Computed values

Within HSE06 on r2SCAN geometries, a Ga atom (neighbours O at 1.86, 1.89, 1.92, 1.97 and 2.05 Å; nearest metal Ga at 2.75 Å; 4.2 Å from the defect) at interstitial H (charge 0; as H on metal; nearest metals Zn at 1.6 Å, Ga at 3.5 Å, Ga at 4.1 Å, Ga at 4.2 Å and In at 4.4 Å) in low-density a-InGaZnO$_4$ model with ρ = 4.75 g·cm⁻³ (remark: a learned potential made the glass; this method's Ga and In couplings were 30 to 70% too small in two measured radicals; the isotropic part lacks core polarization; this form is never the stable one in HSE06) is found to have an isotropic ⁶⁹Ga hyperfine coupling of -28.6 MHz, a principal ⁶⁹Ga hyperfine value (smallest in size) of -26.9 MHz, a principal ⁶⁹Ga hyperfine value (middle in size) of -29.3 MHz and a principal ⁶⁹Ga hyperfine value (largest in size) of -29.7 MHz. Within r2SCAN+rVV10, pyrrole adsorbed on Si(100)-(2×1), with one Cl on each dimer atom (coverage 0.85 per nm², intact) is found to have a deformation energy of the surface of 0.00 eV, a deformation energy of the adsorbate of 0.00 eV, an interaction energy of the deformed adsorbate and surface of -0.30 eV and a nonlocal dispersion term of the adsorption energy of -0.18 eV. the reaction Ru(acac)* + H* → Ru* + Hacac* on Ru(0001) (Hacac: acetylacetone (enol), acac: acetylacetonate) was studied in harmonic transition-state theory on rev-vdW-DF2 (remark: this method missed its lab check on barriers), where its log10 of the forward rate constant in s⁻¹ (200 °C, per site at unit coverages) equals -4.3, its log10 of the forward rate constant in s⁻¹ (300 °C, per site at unit coverages) equals -1.2, its log10 of the forward rate constant in s⁻¹ (400 °C, per site at unit coverages) equals 1.0 and its log10 of the backward rate constant in s⁻¹ (300 °C, per site at unit coverages) equals 4.4. Within r2SCAN+rVV10, a 5-atom Mo cluster on α-cristobalite SiO2(101) with 4.9 Si-H per nm² (lowest heaped or upright form) is found to have a shortest Mo-Mo distance within the cluster of 2.22 Å, a shortest distance to a surface H atom of 1.83 Å, a net Bader charge on the cluster of 0.63 e, a net Hirshfeld spin moment on the cluster of 0.1 μB and an adhesion energy against the free cluster frozen in this shape (positive if bound) of 2.53 eV.